## cuprite (Cu₂O)
DFT (PBE) results
νH: 0.475
observed: Poisson's ratio 0.455 (Cu2O type, Hill average from single-crystal elastic constants, ultrasonic pulse)

## Cu2TeSe in P-6m2
AM05 results
calculated VBM–CBM gap: 0.00 eV

## Ti3WSi8 in Cm
DFT (PBE) results
ΔEf: -0.40 eV per atom

## GaAlAsSb in P3m1, (0001)-plane biaxial strain: -2%
PBE+D4 results
volume: 24.8 Å^3/atom